Within PBEsol ΔSCF on r2SCAN+rVV10 geometries, a surface Hf atom (bonded to 6 O, and to N of the adsorbate; 1.2 Å below the adsorbate-free surface's top heavy atom) beside intact adsorbed NF3 on hydroxylated (001) surface of monoclinic HfO$_2$ with 7.6 bridging OH groups per nm² (adsorbed at an areal density of 0.95/nm²) (remark: its lab check passed, but had no case like this; its calibration, in a metal, may not carry over; at best metastable, as a reacted form is lower; less sure for a transition metal in a compound) is found to have a binding energy E$_b$ of the hafnium 4f7/2 level with respect to the vacuum level of the surface without adsorbates (calibrated to one measured line) of 21.04 eV.